Compound & Space group & Functional & Result \\
\hline
Li$_{10}$Rh$_2$H$_7$ & P$\bar{3}$m1 & HSE & calculated bandgap 0.00 eV \\
BiCuInSe$_4$ & R$\bar{3}$m & r²SCAN+rVV10 & magnetization M 0.00 μ_B/atom \\
Co$_5$Ni & P$\bar{3}$m1 & r²SCAN & maximum on-site magnetic moment 2.10 Bohr magnetons; spontaneous magnetization 1.83 T; absolute value of the spin polarization at E$_F$ 63 %; E(lowest non-FM order) − E(FM) 108 meV per magnetic atom \\
Ag5S3 & P-1 & r²SCAN+rVV10 & E$_f$ -0.06 eV atom⁻¹ \\
GaZr$_2$MoN$_5$ & P1 & r²SCAN & E$_f$ -1.17 eV atom⁻¹ \\
K$_3$Ti$_2$NH$_3$OF$_{15}$ & P1 & r²SCAN & bulk modulus K 9 GPa \\
ScGe$_3$As$_5$ & P4/nmm & r²SCAN+rVV10 & mean atomic volume 20.1 A^3/atom \\
CdFe$_2$OTe$_3$ & Pmc2$_1$ & r²SCAN & bulk modulus K 25 GPa \\